DFT results

- CuZn$_{3}$InS$_{5}$ (P1, No. 1): r2SCAN magnetic moment 0.0 μ_B/atom